compound; space group; case; functional; remark; electron affinity χ [eV]; lab value
HfPtS₄; -; sheet; r²SCAN+rVV10; -; 5.28; -
(110) tetragonal Pb₂TeS surface; P4/mmm; 6.3 Å film; HSE03; -; 3.37; -
(010) monoclinic Cd₃Zn₂S₅ surface; Cm; 8.1 Å film; r²SCAN+D3(BJ); -; 4.01; -
rhombohedral InGaSe₂; R3m; sheet, 1 layer; PBE+D3(BJ); doubtful; 4.45; -
(112̄0) delafossite CuInO₂ surface; -; 5.0 Å film; PBE; -; 4.34; -
(110) rock-salt PbSe surface; Fm3̄m; 10.7 Å film; RPBE; -; 4.17; PbSe (Fm-3m): electron affinity = 4.2 eV
In₂Sb₆Se₆Te₅S; -; sheet; PBEsol; -; 4.89; -
(112̄0) trigonal Be₂BiI surface; P3m1; 8.2 Å film; PBEsol; doubtful: the cells may differ in a second way, such as a distortion that only some of them made, so their differences needn't come from the stated change; 3.76; -
(010) orthorhombic LiInSe₂ surface; -; 4.3 Å film; PBEsol+D3; -; 4.11; -
monoclinic CaH₄CdO₄; P2/m; sheet, 3 layers; LDA; -; 2.23; -
(010) marcasite-type RuTe₂ surface; -; 6.4 Å film; PBEsol; -; 4.69; -
(112̄0) rhombohedral InGa₂AlSb₄ surface; R3m; 8.8 Å film; PBEsol; -; 4.00; -
monoclinic SnSSe; P2₁/m; sheet, 2 layers; HSE06+D3(BJ); -; 5.09; -
BiSbSTe₂; -; sheet; HSE06@PBE; doubtful; 3.73; -
(101̄0) wurtzite MgTe surface; -; 8.0 Å film; LDA; -; 3.86; -
(010) monoclinic ZrO₂ surface; P2₁/c; 7.9 Å film; PBE; -; 1.67; ZrO2 (phase not stated): electron affinity = 2.4 eV
diamond-cubic Ge; Fd-3m; (001) surface, 7.1 Å film, hydrogen-capped; revPBE+D3(BJ); -; 3.19; -
monoclinic SnGeBi₄Te₈; Cm; sheet, 1 layer; r²SCAN+D3(BJ); doubtful; 4.83; -
PtSSe; -; sheet; PBE; doubtful; 4.55; -
(100) orthorhombic Sr₂Ca₂SiGe surface; Pmn2₁; 7.4 Å film; PBE; -; 2.92; -
orthorhombic tridymite (SiO₂); C222₁; (110) facet, 13.2 Å film; r2SCAN; -; 4.67; SiO2 (phase not stated): electron affinity = 0.9 eV
ScInN₂; -; (010) film, about 9 Å thick, with Ga for the outermost Sc; PBEsol; -; 4.43; -
InS; P63/mmc; sheet, 3 layers; PBE+D3; -; 4.60; -
scotlandite (PbSO₃); -; (010) facet, 5.4 Å film; PBE; -; 2.94; -